Calculations on (3-aminopropyl)triethoxysilane adsorbed on bare TiN(100) (coverage 0.56 per nm², intact) with r2SCAN+rVV10 yield an energy cost of deforming the surface to its adsorbed geometry of 0.15 eV, a molecular deformation energy on adsorption of 0.44 eV, an adsorbate-surface interaction energy relative to the deformed fragments of -3.04 eV and a nonlocal dispersion contribution to the adsorption energy of -1.11 eV.